First-principles data

amorphous TaN with one added Nb atom, relaxed from the largest voids, mean over sites; PBEsol on r2SCAN geometries (remark: the same calculation in r2SCAN missed its lab check; a learned potential made the glass; other atoms move most in some hops; single hops understate the barrier to diffusion); lowest hopping barrier (single jump) 2.28 eV; saddle-point energy of the lowest-barrier hop relative to bulk Nb 2.09 eV
amorphous Ta50N32O18 with one added Sn atom, relaxed from the largest voids, mean over sites; r2SCAN (remark: this method missed its lab check; a learned potential made the glass; some hops end in hardly any well; single hops understate the barrier to diffusion); lowest hopping barrier (single jump) 1.82 eV; saddle-point energy of the lowest-barrier hop relative to bulk Sn 3.38 eV
amorphous WN with one added Na atom, relaxed from the largest voids, mean over sites; PBEsol on r2SCAN geometries (remark: the same calculation in r2SCAN missed its lab check; a learned potential made the glass; other atoms move most in some hops; single hops understate the barrier to diffusion); lowest hopping barrier (single jump) 2.61 eV; saddle-point energy of the lowest-barrier hop relative to bulk Na 2.27 eV
amorphous Cu50Ta50 with one added Ta atom, relaxed from the largest voids, mean over sites; RPBE on r2SCAN geometries (remark: the same calculation in r2SCAN missed its lab check; a learned potential made the glass; other atoms move most in some hops; single hops understate the barrier to diffusion); lowest hopping barrier (single jump) 1.19 eV
amorphous W2C with one added Si atom, relaxed from the largest voids, mean over sites; PBEsol on r2SCAN geometries (remark: the same calculation in r2SCAN missed its lab check; a learned potential made the glass; the glass settled further at some sites; other atoms move most in some hops; single hops understate the barrier to diffusion); lowest hopping barrier (single jump) 1.99 eV; saddle-point energy of the lowest-barrier hop relative to bulk Si 1.96 eV
amorphous Ta36Si14N50 with one added Ge atom, relaxed from the largest voids, mean over sites; r2SCAN (remark: this method missed its lab check; a learned potential made the glass; the glass settled further at some sites; other atoms move most in some hops; single hops understate the barrier to diffusion); lowest hopping barrier (single jump) 1.32 eV; saddle-point energy of the lowest-barrier hop relative to bulk Ge 2.60 eV
amorphous Ti42C17N41 with one added Li atom, relaxed from the largest voids, mean over sites; RPBE on r2SCAN geometries (remark: the same calculation in r2SCAN missed its lab check; a learned potential made the glass; other atoms move most in some hops; single hops understate the barrier to diffusion); lowest hopping barrier (single jump) 0.54 eV; saddle-point energy of the lowest-barrier hop relative to bulk Li -0.35 eV
an extra Au atom in amorphous W2N, relaxed from the largest voids, mean over sites; RPBE on r2SCAN geometries (remark: the same calculation in r2SCAN missed its lab check; a learned potential made the glass; other atoms move most in some hops; the glass settled further at some sites; single hops understate the barrier to diffusion); lowest hopping barrier (single jump) 2.24 eV; saddle-point energy of the lowest-barrier hop relative to bulk Au 2.71 eV
amorphous TiB2 with one added Al atom, relaxed from the largest voids, mean over sites; RPBE on r2SCAN geometries (remark: the same calculation in r2SCAN missed its lab check; a learned potential made the glass; the glass settled further at some sites; other atoms move most in some hops; single hops understate the barrier to diffusion); lowest hopping barrier (single jump) 2.07 eV; saddle-point energy of the lowest-barrier hop relative to bulk Al 1.99 eV
amorphous Zr61Ni39 with one added Sb atom, relaxed from the largest voids, mean over sites; PBEsol on r2SCAN geometries (remark: the same calculation in r2SCAN missed its lab check; a learned potential made the glass; single hops understate the barrier to diffusion); lowest hopping barrier (single jump) 1.27 eV
an extra In atom in amorphous Ta50Si20N30, relaxed from the largest voids, mean over sites; RPBE on r2SCAN geometries (remark: the same calculation in r2SCAN missed its lab check; a learned potential made the glass; the glass settled further at some sites; single hops understate the barrier to diffusion); lowest hopping barrier (single jump) 1.96 eV; saddle-point energy of the lowest-barrier hop relative to bulk In 3.76 eV
amorphous TaN with one added Bi atom, relaxed from the largest voids, mean over sites; r2SCAN (remark: this method missed its lab check; a learned potential made the glass; other atoms move most in some hops; single hops understate the barrier to diffusion); lowest hopping barrier (single jump) 3.10 eV; saddle-point energy of the lowest-barrier hop relative to bulk Bi 5.53 eV
amorphous WSi2 with one added Al atom, relaxed from the largest voids, mean over sites; RPBE on r2SCAN geometries (remark: the same calculation in r2SCAN missed its lab check; a learned potential made the glass; other atoms move most in some hops; a lower path may be missing; single hops understate the barrier to diffusion); lowest hopping barrier (single jump) 1.01 eV; saddle-point energy of the lowest-barrier hop relative to bulk Al 0.86 eV
an extra Ti atom in amorphous Ta2N, relaxed from the largest voids, mean over sites; RPBE on r2SCAN geometries (remark: the same calculation in r2SCAN missed its lab check; a learned potential made the glass; the glass settled further at some sites; single hops understate the barrier to diffusion); lowest hopping barrier (single jump) 1.32 eV; saddle-point energy of the lowest-barrier hop relative to bulk Ti 0.64 eV
amorphous Ta2N with one added Pd atom, relaxed from the largest voids, mean over sites; RPBE on r2SCAN geometries (remark: the same calculation in r2SCAN missed its lab check; a learned potential made the glass; other atoms move most in some hops; the glass settled further at some sites; single hops understate the barrier to diffusion); lowest hopping barrier (single jump) 1.55 eV; saddle-point energy of the lowest-barrier hop relative to bulk Pd 1.13 eV
amorphous Ru50Ta50 with one added Li atom, relaxed from the largest voids, mean over sites; RPBE on r2SCAN geometries (remark: the same calculation in r2SCAN missed its lab check; a learned potential made the glass; some hops end in hardly any well; single hops understate the barrier to diffusion); lowest hopping barrier (single jump) 0.78 eV
amorphous WN with one added Bi atom, relaxed from the largest voids, mean over sites; r2SCAN (remark: this method missed its lab check; a learned potential made the glass; some hops end in hardly any well; other atoms move most in some hops; the glass settled further at some sites; single hops understate the barrier to diffusion); lowest hopping barrier (single jump) 2.65 eV; saddle-point energy of the lowest-barrier hop relative to bulk Bi 4.82 eV
amorphous Ru50Ta50 with one added Sn atom, relaxed from the largest voids, mean over sites; RPBE on r2SCAN geometries (remark: the same calculation in r2SCAN missed its lab check; a learned potential made the glass; other atoms move most in some hops; some hops end in hardly any well; single hops understate the barrier to diffusion); lowest hopping barrier (single jump) 1.55 eV
an extra Cu atom in amorphous Cu50Ta50, relaxed from the largest voids, mean over sites; RPBE on r2SCAN geometries (remark: the same calculation in r2SCAN missed its lab check; a learned potential made the glass; single hops understate the barrier to diffusion); lowest hopping barrier (single jump) 0.81 eV
amorphous WN with one added W atom, relaxed from the largest voids, mean over sites; r2SCAN (remark: this method missed its lab check; a learned potential made the glass; single hops understate the barrier to diffusion); lowest hopping barrier (single jump) 1.55 eV; saddle-point energy of the lowest-barrier hop relative to bulk W 2.24 eV
amorphous Ta50C25N25 with one added Rh atom, relaxed from the largest voids, mean over sites; RPBE on r2SCAN geometries (remark: the same calculation in r2SCAN missed its lab check; a learned potential made the glass; the glass settled further at some sites; single hops understate the barrier to diffusion); lowest hopping barrier (single jump) 1.51 eV; saddle-point energy of the lowest-barrier hop relative to bulk Rh 1.59 eV
amorphous Ta50N32O18 with one added Rh atom, relaxed from the largest voids, mean over sites; r2SCAN (remark: this method missed its lab check; a learned potential made the glass; the glass settled further at some sites; other atoms move most in some hops; single hops understate the barrier to diffusion); lowest hopping barrier (single jump) 1.88 eV; saddle-point energy of the lowest-barrier hop relative to bulk Rh 1.72 eV
amorphous W50Si20N30 with one added W atom, relaxed from the largest voids, mean over sites; RPBE on r2SCAN geometries (remark: the same calculation in r2SCAN missed its lab check; a learned potential made the glass; the glass settled further at some sites; other atoms move most in some hops; single hops understate the barrier to diffusion); lowest hopping barrier (single jump) 1.63 eV; saddle-point energy of the lowest-barrier hop relative to bulk W 2.24 eV
amorphous Ni50Ta50 with one added Cu atom, relaxed from the largest voids, mean over sites; r2SCAN (remark: this method missed its lab check; a learned potential made the glass; other atoms move most in some hops; single hops understate the barrier to diffusion); lowest hopping barrier (single jump) 1.60 eV